Relaxed structures from a DFT study of an In vacancy near the interface of Al2O3 on cation-terminated In0.5Ga0.5As(001)

They can include metastable forms and reference structures, such as a clean host or a free molecule. Learned potentials proposed many of the starting structures, and made any amorphous part.

A periodic cell (Al58As48Ga28H2In27O98, charge +1), relaxed in r2SCAN:
261
Lattice="11.849 0 0 0 11.7451 0 0.4268 0.5867 31.418" pbc="T T T"
In 6.544 5.634 0.032
In 0.473 0.132 0.062
Ga 9.116 3.135 0.116
O 7.89 10.593 0.14
Ga 2.655 3.324 0.256
In 11.451 6.588 0.283
In 6.15 0.059 0.469
Ga 2.936 9.183 0.877
Ga 8.989 9.28 0.858
As 4.388 4.75 1.554
As 7.673 1.807 1.689
As 10.283 4.702 1.708
As 1.562 7.48 1.847
As 7.549 7.474 1.791
As 1.681 1.701 1.877
As 10.576 10.781 1.903
As 4.449 10.641 2.051
In 5.946 3.274 3.094
In 0.059 3.232 3.224
Ga 3.103 6.095 3.226
Ga 9.059 0.368 3.257
Ga 8.918 6.082 3.28
In 6.024 8.973 3.344
Ga 3.014 0.363 3.427
In 0.107 9.12 3.35
As 4.471 1.826 4.743
As 7.553 4.622 4.716
As 1.686 4.704 4.734
As 10.322 7.59 4.723
As 7.69 10.547 4.678
As 10.347 1.786 4.808
As 4.329 7.599 4.78
As 1.707 10.551 4.834
In 6.071 0.273 6.141
Ga 3.032 3.222 6.204
Ga 8.966 3.238 6.226
In 5.986 6.128 6.181
Ga 9.005 9.068 6.229
In 11.891 0.198 6.315
In 0.127 6.258 6.28
Ga 3.04 9.11 6.312
As 10.339 4.72 7.65
As 7.581 7.607 7.624
As 4.472 10.595 7.643
As 1.694 1.73 7.657
As 7.632 1.725 7.656
As 4.384 4.693 7.654
As 10.392 10.365 7.836
As 1.62 7.815 7.865
Ga 3.019 0.213 9.144
Ga 8.991 0.214 9.136
In 6.009 3.213 9.119
In 11.93 3.213 9.099
Ga 3.033 6.198 9.129
Ga 9.018 6.231 9.131
In 6.013 9.083 9.118
As 1.543 10.302 10.228
As 10.461 7.845 10.285
As 1.651 4.733 10.55
As 7.64 4.702 10.537
As 10.354 1.711 10.563
As 4.389 1.751 10.555
As 4.452 7.576 10.589
As 7.587 10.552 10.596
In 11.9 6.291 11.948
Ga 9.009 9.001 11.935
Ga 2.959 9.084 11.873
In 11.961 11.858 11.916
In 6.026 0.333 12.044
Ga 3.011 3.236 11.986
Ga 9.01 3.246 12.004
In 6.067 6.125 12.086
As 4.361 10.515 13.314
As 1.628 1.758 13.378
As 10.318 10.465 13.438
As 7.642 1.833 13.472
As 4.401 4.652 13.471
As 10.376 4.719 13.462
As 7.675 7.595 13.539
As 1.663 7.675 13.492
Ga 3.054 0.278 14.723
Ga 9.012 0.298 14.849
In 5.987 9.15 14.843
Ga 3.037 6.136 14.901
In 5.97 3.202 15.009
In 11.937 3.228 15.011
Ga 9.028 6.081 15.046
In 11.807 9 15.039
As 1.601 10.711 16.191
As 4.493 1.468 16.305
As 4.497 7.577 16.338
As 7.466 10.778 16.259
As 10.379 1.608 16.44
As 1.763 4.706 16.442
As 7.651 4.558 16.508
As 10.387 7.45 16.663
Ga 2.905 9.067 17.391
Ga 8.759 9.128 17.476
Ga 3.079 2.917 17.613
In 6.415 6.462 17.78
In 0.428 0.505 17.999
Ga 8.886 2.818 17.981
O 1.536 8.009 18.134
In 6.095 0.397 18.279
In 0.507 6.194 18.297
O 7.38 8.182 18.367
O 1.629 2.139 18.565
O 7.869 1.497 18.907
O 4.351 3.343 18.919
H 9.668 3.702 18.987
O 2.836 10.027 19.071
O 8.766 10.18 19.095
O 3.388 6.033 19.493
O 4.347 0.713 19.581
Al 1.376 8.991 19.577
O 0.753 4.634 19.747
Al 7.245 9.31 19.748
O 5.754 10.273 19.653
Al 4.598 4.847 19.77
O 6.087 5.845 19.771
O 11.53 9.353 19.829
O 11.673 11.785 19.924
Al 1.178 2.965 20.061
Al 10.213 10.652 20.111
Al 4.06 10.798 20.133
O 11.815 6.969 20.452
Al 4.404 2.255 20.566
Al 8.043 1.482 20.738
O 11.496 2.513 20.813
O 6.305 2.211 20.88
O 2.293 8.326 20.938
Al 3.129 6.82 20.984
O 9.604 0.497 21.105
O 2.63 2.938 21.074
Al 0.491 5.523 21.236
O 7.224 8.22 21.181
Al 6.23 6.721 21.347
Al 11.035 8.35 21.326
O 4.785 4.033 21.356
O 9.612 9.544 21.39
O 8.6 3.104 21.486
Al 11.455 0.854 21.621
O 3.221 10.624 21.786
Al 10.328 3.294 21.939
Al 6.741 3.695 21.896
O 7.376 11.933 21.912
O 2.156 5.666 21.978
O 4.583 6.936 21.974
O 4.337 1.202 22.159
O 10.996 4.918 22.224
O 6.963 5.445 22.344
O 1.281 0.929 22.377
Al 3.102 4.085 22.428
O 9.93 7.399 22.465
Al 8.525 8.559 22.486
O 0.367 9.054 22.516
Al 2.186 9.252 22.462
Al 6.016 1.092 22.606
Al 9.01 11.5 22.801
Al 2.905 12.11 22.811
O 10.894 11.444 23.015
O 11.042 2.323 23.245
O 6.554 2.701 23.347
Al 10.317 6.036 23.483
O 1.639 3.75 23.602
O 2.912 8.102 23.629
O 4.194 4.756 23.686
O 8.584 9.968 23.661
Al 1.073 2.062 23.786
Al 3.84 6.563 23.794
O 7.633 7.691 23.824
Al 11.835 10.227 23.811
O 8.866 1.171 23.949
Al 7.314 5.987 24.032
O 1.822 10.335 24.061
O 8.988 5.176 24.232
O 6.199 0.467 24.376
O 2.831 1.29 24.352
O 11.788 6.363 24.44
Al 7.359 1.786 24.599
Al 1.218 5.107 24.728
O 5.307 6.806 24.738
Al 10.343 1.68 24.897
Al 8.205 8.943 25.092
Al 2.433 8.983 25.095
O 12.122 1.449 25.231
Al 5.067 4.668 25.242
O 6.832 4.789 25.243
O 11.05 9.558 25.236
O 2.668 5.938 25.253
O 6.383 9.546 25.395
O 9.499 7.564 25.553
Al 8.566 4.143 25.709
Al 11.434 7.771 25.703
O 10.266 3.356 25.784
Al 3.721 1.469 25.88
Al 5.425 8.158 25.894
Al 6.103 11.229 25.854
O 4.652 3.037 25.968
O 7.855 2.521 26.072
O 1.275 8.318 26.217
O 3.757 8.757 26.221
O 9.778 0.499 26.276
O 1.065 4.306 26.313
O 4.6 11.812 26.545
O 8.619 9.698 26.697
Al 10.313 10.505 26.7
Al 0.767 1.049 26.841
O 4.563 5.365 26.917
Al 2.65 5.108 27.023
O 2.421 1.494 27.126
Al 11.447 3.667 27.09
O 11.166 6.573 27.056
Al 9.401 6.652 27.057
O 6.591 7.477 27.095
O 12.121 11.176 27.07
O 6.971 12.049 27.214
O 8.754 5.038 27.259
Al 8.485 1.272 27.365
Al 2.627 8.102 27.604
Al 4.888 3.667 27.739
O 11.583 2.072 27.879
O 1.947 6.456 27.988
Al 7.653 8.837 28.037
Al 5.623 6.335 28.14
O 3.131 3.813 28.22
O 10.842 9.451 28.226
O 4.188 7.569 28.426
Al 5.437 12.108 28.358
O 4.942 2.097 28.479
O 8.846 2.661 28.546
O 6.301 4.614 28.487
Al 12.135 6.21 28.451
O 8.884 7.459 28.473
O 6.083 9.716 28.461
Al 12.23 10.42 28.629
Al 8.047 4.216 28.727
O 11.771 4.498 28.69
O 1.978 9.53 28.709
Al 3.107 1.958 28.759
O 9.251 12.043 28.824
Al 10.561 1.425 29.224
O 3.732 11.907 29.154
Al 5.214 8.571 29.447
Al 10.009 8.468 29.47
O 8.456 9.495 29.533
O 11.456 7.177 29.694
O 11.763 11.781 29.731
O 6.201 7.113 29.768
Al 3.042 10.482 29.779
Al 8.087 11.153 29.79
O 6.534 12.031 29.847
O 1.754 2.144 29.944
Al 0.654 3.543 30.022
O 8.348 4.742 30.454
O 10.91 2.681 30.583
O 4.2 9.391 30.607
H 4.148 3.281 30.725
O 1.487 4.663 31.084
O 10.456 8.784 31.207
O 2.169 10.807 31.276

A periodic cell (Al58As48Ga28H2In27O98, charge +2, net moment 1 μB), relaxed in r2SCAN:
261
Lattice="11.849 0 0 0 11.7451 0 0.4268 0.5867 31.418" pbc="T T T"
In 0.469 0.132 0.044
In 6.55 5.623 0.022
Ga 9.12 3.13 0.114
O 7.885 10.59 0.135
Ga 2.645 3.32 0.241
In 11.459 6.577 0.276
In 6.149 0.057 0.461
Ga 8.99 9.278 0.841
Ga 2.935 9.182 0.871
As 4.387 4.744 1.552
As 7.675 1.802 1.688
As 10.286 4.699 1.709
As 1.565 7.476 1.844
As 7.554 7.469 1.786
As 1.677 1.699 1.876
As 10.575 10.779 1.899
As 4.449 10.638 2.05
In 5.947 3.271 3.087
In 0.059 3.229 3.223
Ga 3.107 6.094 3.219
Ga 9.059 0.366 3.251
Ga 8.924 6.081 3.276
In 6.029 8.97 3.331
In 0.11 9.117 3.337
Ga 3.013 0.36 3.421
As 4.467 1.827 4.737
As 7.557 4.621 4.711
As 1.686 4.707 4.732
As 10.319 7.599 4.719
As 7.686 10.548 4.671
As 10.351 1.777 4.81
As 4.337 7.597 4.774
As 1.71 10.544 4.829
In 6.072 0.28 6.132
Ga 3.033 3.224 6.197
Ga 8.969 3.235 6.219
In 5.99 6.122 6.175
Ga 8.999 9.076 6.218
In 11.892 0.185 6.314
In 0.133 6.27 6.273
Ga 3.053 9.108 6.301
As 4.383 4.694 7.649
As 10.344 4.729 7.639
As 7.576 7.615 7.616
As 4.478 10.595 7.637
As 1.691 1.728 7.651
As 7.631 1.731 7.651
As 10.382 10.351 7.837
As 1.634 7.831 7.857
Ga 3.02 0.212 9.132
Ga 8.991 0.219 9.122
In 6.011 3.217 9.111
In 11.933 3.218 9.103
Ga 3.033 6.202 9.116
Ga 9.017 6.235 9.114
In 6.013 9.085 9.123
As 10.429 7.866 10.314
As 1.569 10.285 10.258
As 4.384 1.752 10.548
As 1.653 4.74 10.548
As 7.644 4.712 10.533
As 10.352 1.717 10.558
As 4.455 7.572 10.584
As 7.581 10.569 10.589
In 11.896 6.304 11.944
Ga 2.974 9.057 11.899
In 11.969 11.86 11.909
In 6.026 0.346 12.046
Ga 3.013 3.239 11.988
Ga 9.012 3.255 12.007
Ga 8.989 9.048 11.962
In 6.07 6.13 12.088
As 4.36 10.523 13.307
As 1.627 1.762 13.378
As 10.322 10.488 13.445
As 7.639 1.844 13.472
As 4.403 4.658 13.471
As 10.375 4.733 13.463
As 7.679 7.606 13.533
As 1.662 7.671 13.502
Ga 3.055 0.278 14.732
Ga 9.011 0.312 14.863
Ga 3.038 6.136 14.914
In 5.983 9.161 14.852
In 5.977 3.216 15.017
In 11.933 3.235 15.016
In 11.809 9.01 15.045
Ga 9.031 6.1 15.059
As 1.598 10.72 16.194
As 4.496 1.478 16.299
As 4.497 7.585 16.339
As 7.458 10.788 16.258
As 10.379 1.619 16.446
As 1.763 4.705 16.446
As 7.655 4.573 16.511
As 10.393 7.464 16.666
Ga 2.905 9.075 17.397
Ga 8.76 9.139 17.488
Ga 3.079 2.915 17.626
In 6.414 6.472 17.791
In 0.426 0.507 18.014
Ga 8.887 2.823 17.995
O 1.533 8.02 18.131
In 6.095 0.404 18.304
In 0.531 6.195 18.322
O 7.379 8.194 18.37
O 1.628 2.142 18.567
O 7.872 1.498 18.909
O 4.354 3.346 18.917
H 9.665 3.717 18.993
O 2.835 10.033 19.07
O 8.764 10.193 19.095
O 3.379 6.033 19.491
O 4.341 0.719 19.574
Al 1.374 8.998 19.581
O 5.756 10.285 19.653
O 0.756 4.63 19.755
Al 4.593 4.85 19.774
O 6.081 5.851 19.771
Al 7.247 9.318 19.759
O 11.525 9.353 19.825
O 11.674 11.786 19.932
Al 1.177 2.96 20.07
Al 10.213 10.657 20.12
Al 4.057 10.804 20.138
O 11.818 6.965 20.448
Al 4.404 2.256 20.573
Al 8.044 1.48 20.745
O 11.49 2.514 20.809
O 6.304 2.207 20.876
O 2.292 8.327 20.934
Al 3.127 6.821 20.987
O 9.603 0.495 21.108
O 2.632 2.936 21.076
Al 0.49 5.522 21.244
O 7.22 8.221 21.182
Al 11.031 8.348 21.325
O 4.785 4.031 21.356
Al 6.229 6.722 21.353
O 9.606 9.54 21.385
O 8.598 3.103 21.486
Al 11.45 0.862 21.638
O 3.219 10.622 21.784
Al 10.324 3.296 21.94
Al 6.74 3.692 21.897
O 7.373 11.927 21.911
O 2.155 5.666 21.98
O 4.581 6.934 21.974
O 4.337 1.193 22.156
O 10.994 4.917 22.227
O 6.963 5.442 22.342
O 1.282 0.929 22.378
Al 3.099 4.084 22.433
O 9.929 7.397 22.461
Al 8.524 8.556 22.488
O 0.366 9.053 22.511
Al 2.184 9.25 22.463
Al 6.014 1.084 22.612
Al 9.006 11.497 22.808
Al 2.903 12.105 22.814
O 10.89 11.439 23.02
O 11.041 2.31 23.235
O 6.551 2.695 23.346
Al 10.316 6.037 23.487
O 1.636 3.749 23.601
O 2.911 8.1 23.629
O 4.194 4.753 23.686
O 8.582 9.963 23.663
Al 1.079 2.06 23.79
Al 3.837 6.561 23.797
O 7.63 7.686 23.822
Al 11.834 10.222 23.811
O 8.86 1.172 23.95
Al 7.317 5.981 24.031
O 1.823 10.333 24.058
O 8.988 5.17 24.23
O 6.196 0.463 24.378
O 2.832 1.29 24.352
O 11.79 6.363 24.438
Al 7.354 1.785 24.604
Al 1.218 5.106 24.73
O 5.306 6.799 24.741
Al 10.343 1.673 24.893
Al 8.203 8.937 25.094
Al 2.435 8.983 25.095
O 12.121 1.448 25.23
Al 5.068 4.67 25.242
O 6.834 4.784 25.242
O 11.05 9.553 25.235
O 2.669 5.934 25.255
O 6.383 9.541 25.397
O 9.498 7.557 25.549
Al 8.567 4.138 25.706
Al 11.436 7.769 25.702
O 10.266 3.349 25.777
Al 3.721 1.468 25.881
Al 5.425 8.152 25.895
Al 6.099 11.223 25.854
O 4.653 3.036 25.969
O 7.853 2.518 26.079
O 1.277 8.317 26.216
O 3.759 8.756 26.221
O 9.777 0.492 26.272
O 1.064 4.304 26.313
O 4.597 11.809 26.547
O 8.621 9.69 26.7
Al 10.313 10.499 26.7
Al 0.765 1.046 26.841
O 4.566 5.362 26.921
Al 2.651 5.106 27.023
O 2.419 1.492 27.126
Al 11.445 3.664 27.085
Al 9.403 6.646 27.054
O 11.168 6.571 27.053
O 6.593 7.473 27.097
O 12.118 11.173 27.069
O 6.968 12.043 27.213
O 8.762 5.028 27.258
Al 8.484 1.26 27.359
Al 2.627 8.1 27.603
Al 4.89 3.664 27.739
O 11.584 2.072 27.88
O 1.949 6.453 27.989
Al 7.658 8.827 28.039
Al 5.625 6.33 28.14
O 3.131 3.811 28.222
O 10.844 9.445 28.226
Al 12.137 6.206 28.445
O 4.19 7.568 28.425
Al 5.434 12.108 28.355
O 4.941 2.096 28.482
O 6.309 4.607 28.487
O 8.887 7.448 28.474
O 6.094 9.712 28.472
O 8.869 2.65 28.552
Al 12.227 10.42 28.628
Al 8.055 4.206 28.723
O 11.767 4.497 28.687
O 1.976 9.528 28.709
Al 3.107 1.956 28.756
O 9.243 12.03 28.817
Al 10.536 1.437 29.213
O 3.73 11.907 29.154
Al 5.215 8.568 29.448
Al 10.014 8.459 29.468
O 8.461 9.482 29.541
O 11.457 7.169 29.693
O 11.753 11.784 29.727
O 6.198 7.106 29.771
Al 3.041 10.48 29.775
Al 8.078 11.14 29.781
O 6.531 12.03 29.845
O 1.759 2.147 29.951
Al 0.649 3.541 30.014
O 8.352 4.732 30.454
O 10.909 2.679 30.586
O 4.199 9.39 30.607
H 4.154 3.288 30.724
O 1.477 4.663 31.084
O 10.463 8.776 31.208
O 2.167 10.806 31.275

A periodic cell (Al58As48Ga28H2In27O98, charge +3), relaxed in r2SCAN:
261
Lattice="11.849 0 0 0 11.7451 0 0.4268 0.5867 31.418" pbc="T T T"
In 0.48 0.126 0.002
Ga 9.109 3.099 0.069
O 7.836 10.563 0.117
Ga 2.635 3.3 0.216
In 11.47 6.554 0.247
In 6.128 0.06 0.424
Ga 2.918 9.164 0.843
Ga 8.941 9.238 0.79
As 4.375 4.733 1.524
As 10.267 4.673 1.642
As 7.642 1.802 1.653
As 7.506 7.444 1.744
As 1.674 1.659 1.839
As 1.563 7.455 1.827
As 10.533 10.77 1.807
As 4.428 10.634 2.007
Ga 9.033 0.342 3.144
In 0.066 3.236 3.121
In 5.915 3.256 3.057
Ga 8.86 6.002 3.172
Ga 3.119 6.083 3.188
In 0.062 9.125 3.222
In 5.962 8.936 3.27
Ga 3.029 0.357 3.382
As 10.339 7.496 4.575
As 7.63 10.568 4.615
As 4.471 1.803 4.737
As 10.256 1.826 4.714
As 7.515 4.615 4.694
As 1.697 4.663 4.673
As 4.304 7.596 4.784
As 1.686 10.488 4.769
Ga 8.686 8.743 5.782
In 0.297 0.561 5.926
In 6.018 0.236 6.155
Ga 3.076 3.25 6.171
Ga 8.933 3.271 6.199
In 5.979 6.13 6.165
In 0.107 6.157 6.155
Ga 3.009 9.09 6.287
As 7.59 1.754 7.638
As 10.349 4.702 7.619
As 7.604 7.643 7.642
As 1.708 1.794 7.696
As 4.376 4.725 7.672
As 4.413 10.564 7.655
As 1.594 7.664 7.792
As 11.895 9.21 8.988
Ga 3.034 0.246 9.113
In 5.992 3.268 9.148
In 11.925 3.269 9.128
Ga 9.065 6.215 9.069
In 5.993 9.115 9.124
Ga 3.048 6.16 9.196
Ga 8.709 0.63 9.458
As 10.534 7.713 10.496
As 1.597 10.424 10.509
As 4.407 1.727 10.578
As 1.689 4.698 10.605
As 7.677 4.764 10.552
As 4.473 7.578 10.603
As 7.639 10.542 10.584
As 10.403 1.806 10.675
Ga 3.062 3.228 12.036
Ga 3.025 8.989 12.005
Ga 9.068 9.102 12.041
In 6.053 0.335 12.092
Ga 8.998 3.328 12.094
In 0.17 6.184 12.128
In 6.093 6.154 12.129
In 11.949 11.957 12.116
As 4.384 10.515 13.347
As 1.67 1.816 13.472
As 7.644 1.861 13.51
As 4.441 4.665 13.501
As 7.724 7.633 13.545
As 10.394 4.723 13.568
As 1.698 7.672 13.61
As 10.34 10.51 13.559
Ga 3.094 0.296 14.768
Ga 8.999 0.339 14.93
In 6.023 9.168 14.892
Ga 3.096 6.132 14.973
In 5.981 3.224 15.068
In 11.953 3.239 15.125
Ga 9.052 6.128 15.11
In 11.831 9.012 15.148
As 1.642 10.733 16.222
As 4.52 1.475 16.345
As 7.467 10.803 16.31
As 4.542 7.587 16.379
As 10.397 1.608 16.507
As 7.68 4.583 16.534
As 1.8 4.723 16.494
As 10.405 7.462 16.731
Ga 2.941 9.081 17.421
Ga 8.776 9.152 17.51
Ga 3.092 2.916 17.642
In 6.451 6.471 17.821
In 0.454 0.493 18.05
Ga 8.908 2.84 18.031
O 1.547 8.042 18.133
In 6.106 0.415 18.333
In 0.585 6.202 18.361
O 7.394 8.206 18.387
O 1.634 2.146 18.577
O 7.885 1.512 18.924
O 4.366 3.353 18.928
H 9.677 3.747 19.021
O 2.844 10.048 19.083
O 8.77 10.208 19.113
O 3.371 6.037 19.499
O 4.342 0.727 19.586
Al 1.378 9.014 19.588
O 5.762 10.295 19.667
O 0.763 4.63 19.776
Al 4.592 4.858 19.784
O 6.08 5.857 19.786
Al 7.253 9.33 19.775
O 11.522 9.348 19.819
O 11.693 11.777 19.961
Al 1.181 2.959 20.082
Al 10.22 10.662 20.134
Al 4.066 10.814 20.154
O 11.836 6.967 20.461
Al 4.408 2.263 20.582
Al 8.051 1.484 20.759
O 11.489 2.513 20.809
O 6.308 2.208 20.886
O 2.299 8.337 20.937
Al 3.128 6.829 20.996
O 9.61 0.5 21.118
O 2.638 2.938 21.083
O 7.224 8.228 21.192
Al 0.497 5.522 21.264
Al 11.037 8.349 21.328
O 4.789 4.035 21.363
Al 6.233 6.73 21.366
O 9.616 9.547 21.398
O 8.599 3.108 21.494
Al 11.451 0.868 21.655
O 3.227 10.626 21.795
Al 10.326 3.299 21.939
Al 6.743 3.696 21.903
O 7.377 11.928 21.916
O 2.163 5.673 21.996
O 4.584 6.937 21.98
O 4.339 1.199 22.163
O 10.996 4.917 22.234
O 6.965 5.446 22.349
O 1.286 0.932 22.383
Al 3.104 4.085 22.437
O 9.932 7.397 22.459
Al 8.529 8.559 22.494
O 0.371 9.062 22.509
Al 2.19 9.255 22.467
Al 6.017 1.088 22.611
Al 9.008 11.496 22.814
Al 2.907 12.109 22.817
O 10.89 11.446 23.039
O 11.043 2.307 23.231
O 6.551 2.7 23.352
Al 10.314 6.04 23.488
O 1.636 3.752 23.6
O 2.914 8.101 23.63
O 4.196 4.75 23.691
O 8.584 9.965 23.671
Al 1.083 2.063 23.791
Al 3.839 6.56 23.797
O 7.633 7.688 23.826
Al 11.839 10.225 23.813
O 8.857 1.174 23.954
Al 7.315 5.985 24.037
O 1.825 10.336 24.063
O 8.989 5.172 24.233
O 6.191 0.466 24.378
O 2.832 1.292 24.354
O 11.793 6.367 24.432
Al 7.351 1.786 24.607
Al 1.218 5.11 24.724
O 5.312 6.796 24.736
Al 10.346 1.666 24.885
Al 8.206 8.936 25.095
Al 2.438 8.984 25.094
O 12.123 1.454 25.23
Al 5.074 4.66 25.236
O 6.838 4.781 25.245
O 11.053 9.548 25.233
O 2.669 5.935 25.253
O 6.386 9.541 25.399
O 9.501 7.556 25.545
Al 8.569 4.131 25.698
Al 11.441 7.768 25.695
O 10.263 3.341 25.771
Al 6.098 11.222 25.847
Al 3.722 1.467 25.876
Al 5.429 8.151 25.885
O 4.656 3.031 25.968
O 7.849 2.515 26.086
O 1.282 8.313 26.215
O 3.765 8.755 26.217
O 1.064 4.305 26.308
O 9.78 12.233 26.271
O 4.598 11.809 26.55
O 8.625 9.684 26.704
Al 10.316 10.492 26.691
Al 0.767 1.043 26.835
O 4.567 5.358 26.913
Al 2.653 5.104 27.01
Al 9.408 6.635 27.042
O 11.172 6.563 27.04
O 2.421 1.491 27.122
Al 11.445 3.658 27.072
O 6.597 7.471 27.092
O 12.122 11.169 27.056
O 6.966 12.037 27.21
O 8.766 5.018 27.251
Al 8.482 1.251 27.351
Al 2.633 8.093 27.591
Al 4.888 3.666 27.731
O 11.588 2.07 27.878
O 1.959 6.447 27.985
Al 7.672 8.808 28.038
Al 5.625 6.326 28.124
O 3.129 3.812 28.218
O 10.853 9.434 28.216
Al 5.425 12.121 28.336
Al 12.146 6.198 28.423
O 4.197 7.568 28.418
O 4.938 2.102 28.483
O 6.308 4.603 28.48
O 8.897 7.431 28.468
O 6.128 9.705 28.498
O 8.875 2.638 28.554
Al 12.235 10.41 28.608
Al 3.106 1.961 28.744
Al 8.052 4.193 28.701
O 11.759 4.494 28.679
O 1.983 9.521 28.695
O 9.231 12.015 28.812
Al 10.526 1.423 29.192
O 3.727 11.91 29.154
Al 5.224 8.559 29.443
Al 10.028 8.443 29.454
O 8.484 9.463 29.546
O 11.478 7.167 29.673
O 11.752 11.774 29.706
O 6.198 7.093 29.761
Al 3.044 10.473 29.754
Al 8.049 11.116 29.75
O 6.519 12.038 29.824
O 1.762 2.152 29.943
Al 0.64 3.534 29.995
O 8.338 4.715 30.44
O 10.907 2.659 30.574
O 4.201 9.383 30.597
H 4.161 3.274 30.717
O 1.459 4.648 31.089
O 10.46 8.738 31.207
O 2.152 10.782 31.252
In 6.955 6.17 31.409
